Simulation summary

Calculations on hexagonal tricopper arsenide (P6_3/mmc) with AM05 (remark: doubtful: it includes the strain energy of another functional's geometry) yield a ΔH_f of 0.1 eV per atom. In the lab, Cu3As (phase not stated) shows a formation enthalpy of -2.8 kcal/mol, or -0.0304 eV/atom (298 K).
Calculations on tetragonal ordered Na0.8Li0.2Br (I4/mmm) (uniaxial [001] strain of +1%, laterally clamped) with DFT (PBE) yield a lowest optical-branch frequency at the BZ center (negative for an imaginary mode) of -102.2 cm⁻¹ and an average high-frequency dielectric constant of 2.904.
With SevenNet-0+D3(BJ) (machine-learned potential), we obtain for orthorhombic CSi3O8 (Cmmm) a mean atomic volume of 8 A^3/atom.
With SevenNet-l3i5 (machine-learned potential), we obtain for Mn2HfTiO6 (R3) a stiffness matrix element C44 of 40.29 GPa, a polycrystalline Poisson's ratio ν (Hill average) of 0.348, an aggregate compressional wave velocity V_P of 6.021 km/s, a transverse elastic wave velocity in the polycrystal of 2.908 km/s and an elastic Debye temperature θ_D of 426.9 K.
With MACE-MPA-0 (machine-learned potential), we obtain for rhombohedral Li4Au2GaPb (R3m) a bulk modulus B of 49 GPa.
With PBE+D3(BJ), we obtain for rhombohedral Mg2PI (R3m) (remark: doubtful) an average high-frequency dielectric constant of 5.735 and a direction-averaged n(0) of 2.395.
Calculations on 2H-silicon carbide with HSE06 hybrid DFT yield a theoretical bandgap of 3.3 eV. In experiments on it, the band gap is 3.3 eV (2H).
With PET-OMAD-S (machine-learned potential), we obtain for orthorhombic HfNbSi2 (Pmc2_1) a bulk modulus B of 157 GPa.
With r2SCAN meta-GGA, we obtain for FeCo2PtNi4 (P4mm) a theoretical bandgap of 0.0 eV.
With HSE06 hybrid DFT, we obtain for rhombohedral Mg2TiSiO6 (R3) a theoretical bandgap of 5.2 eV.
With GFN1-xTB (tight binding), we obtain for tetragonal ordered AlP0.75As0.25 (I-42m) a mean atomic volume of 21 A^3/atom.
With DFT-LDA, we obtain for monoclinic ordered In0.25Ga0.375Al0.375N (Pm) a CBM effective mass of 0.19 mₑ.